Simulation summary

Li_Cd in Mg2CdZn2O5 (magnesium cadmium zinc oxide) (I-4m2, no. 119) (1 in every 5 substituted) was studied in PBEsol+D3 (remark: doubtful), where its net spin magnetic moment per cell equals 0.489 μ_B and its largest local magnetic moment (spin contribution) equals 0.062 μ_B.